Q: What does r²SCAN give for the (001) surface of NaLa(O2)2 (P-1)?
A: The γ$_{surf}$ is 0.37 J/m2.

Task: estimate the r²SCAN result for the (10-17) facet of Na$_{3}$Sc$_{8}$Zr$_{3}$S$_{16}$ (R3m, No. 160).
Answer: γ$_{surf}$ 0.64 J/m2

Q: What does r²SCAN give for the (010) facet of Sc$_{2}$FeRu$_{2}$Al (Cmcm, No. 63)?
A: The γ$_{surf}$ is 2.04 J/m2.

Q: What does r²SCAN give for the (10-1) facet of Y$_{11}$AgNb$_{3}$IO$_{28}$ (P2, No. 3)?
A: The γ$_{surf}$ is 0.92 J/m2.